Mo2C (space group P-31m), Re substituting for Mo, 1 in 18
functional: HSE06
energy of substitution: 0.48 eV

rhombohedral LiLa2FeO6 (space group R-3, No. 148), Fe-site Br, 1/4 substitution
functional: r²SCAN+rVV10
remark: not the ground state
energy of substitution: 6.91 eV

stannite-type Cu2HgGeS4, Cu-site Pt, 1/8 substitution
functional: r²SCAN+rVV10
energy of substitution: 1.82 eV

Ti2TaNbO8 (space group Cm), N substituting for O (site 1 of 8), 1 in 32
functional: HSE06
remark: doubtful: the run may have ended in a false, metastable or unconverged electronic or spin state
energy of substitution: 1.68 eV

orthorhombic LaCoAl (space group Pbcm, No. 57), Co-site Rh, 1/8 substitution
functional: vdW-DF-C09
remark: doubtful: it includes the strain energy of another functional's geometry
energy of substitution: -1.22 eV

BaMgF4 (space group Cmcm), Cu substituting for Mg, 1 in 4
functional: PET-OMat-S (machine-learned potential)
energy of substitution: 5.98 eV

gamma-TiAl (space group P4/mmm), Pb substituting for Al, 1 in 16
functional: r²SCAN+rVV10
energy of substitution: 0.94 eV

tetragonal MnFe3Co3Pt (space group P4mm, No. 99), Mn-site Ag, 1/4 substitution
functional: PET-OMat-S (machine-learned potential)
remark: not the ground state
energy of substitution: 1.03 eV

orthorhombic Hf5Co2Sb (space group Fmmm, No. 69), Hf-site Mo (3-fold site), 1/20 substitution
functional: r2SCAN
energy of substitution: 1.25 eV

orthorhombic NaPd3Ge2 (space group Imma, No. 74), Pd-site Au (site 2 of 2), 1/18 substitution
functional: HSE06
energy of substitution: 1.19 eV

rhombohedral Al2S3 (aluminium sulfide) (space group R-3, No. 148), Al-site Si (site 2 of 3), 1/16 substitution
functional: HSE06
energy of substitution: 3.01 eV

trigonal Au7In3 (space group P-3c1, No. 165), Au-site Pd (next to 7 Au and 3 In), 1/42 substitution
functional: PET-MAD-S 1.6 (machine-learned potential)
energy of substitution: -0.69 eV

Zr3TiTe8, As substituting for Te (next to 1 Ti and 2 Zr) in a sheet, 1 in 24
functional: SevenNet-0 (machine-learned potential)
energy of substitution: 0.53 eV

CdI2-type titanium ditelluride, Ti-site Co, 1/9 substitution
functional: r2SCAN
remark: doubtful: it includes the strain energy of another functional's geometry
energy of substitution: 2.58 eV

tetragonal La4AgGa (space group P4/mcc, No. 124), La-site Hf, 1/16 substitution
functional: HSE06
energy of substitution: 0.94 eV

rhombohedral Sr3SbO6 (space group R-3, No. 148), Sr-site Ta (site 1 of 2), 1/12 substitution
functional: r2SCAN
remark: doubtful
energy of substitution: -8.18 eV

monoclinic MgCu2SiSTe3 (space group Cm, No. 8), Te-site Bi (site 1 of 2), 1/12 substitution
functional: LDA
remark: doubtful: it includes the strain energy of another functional's geometry
energy of substitution: 1.42 eV

L12 Pd3Sn, Pd-site Pt, 1/24 substitution
functional: r²SCAN+rVV10
energy of substitution: 0.10 eV

zircon scandium vanadate, vanadium-site Y, 1/6 substitution
functional: AM05
remark: doubtful: it includes the strain energy of another functional's geometry
energy of substitution: 2.53 eV

orthorhombic SrGeOSe2 (space group P2_12_12_1, No. 19), Sr-site La, 1/8 substitution
functional: HSE06
energy of substitution: 0.58 eV

pilsenite (Bi4Te3), Bi-site Ti (3-fold site), 1/16 substitution
functional: PBEsol
remark: doubtful
energy of substitution: 1.15 eV

triclinic Sc2Te3 (scandium(III) telluride) (space group P-1, No. 2), Te-site Sb (4-fold site), 1/18 substitution
functional: LDA
remark: doubtful: it includes the strain energy of another functional's geometry
energy of substitution: 1.55 eV

hexagonal MgAg6Bi (space group P-6m2, No. 187), Ag-site Cd (site 2 of 2), 1/18 substitution
functional: HSE06
energy of substitution: -0.08 eV

orthorhombic Mg2PdO4 (space group Imma, No. 74), Mg-site Be (6-fold site), 1/16 substitution
functional: PBEsol
energy of substitution: 1.15 eV